First-principles data

Compound  Symmetry  System  experimental value  Functional  Calculated electronic band gap [eV]
Rb2UO4  #65  -  -  r2SCAN50  7.66
Co2Pd2Cu3  #44  uniaxial strain ∥ [100]: +2%, transverse dimensions constant  -  HSEsol  0.00
87R-SiC  -  uniaxial strain ∥ [1-100]: +1.5%, transverse dimensions constant  unstrained SiC (α, P63mc): band gap = 3.0 eV (300 K)  DFT (LDA)  1.94
ZrTa2C3  #139  -  -  DFT-r2SCAN  0.00
BaHfAsPO8  #8  +1.6% biaxial strain parallel to (100)  -  DFT-HSE06  6.38
ordered Ge0.5Si0.5O2  #20  +1.5% biaxial (010) strain at constant perpendicular cell length  -  HSE06@PBE  6.31
Co4PtPd4  #139  -  -  DFT-r2SCAN  0.00
ScPS4  #2  -2.25% biaxial strain parallel to (001)  -  MN15  4.51
Sr6N2BiSb  #225  -  -  DFT-HSE06  0.96
C5FeSe5  #15  -  -  r2SCAN0  3.05
FeCo2Al  P4/mmm  on the lattice of FeCo2Sn  -  PBEsol+DMFT  0.00
Hg2GePbP4  #82  -  -  DFT-PBEsol  0.00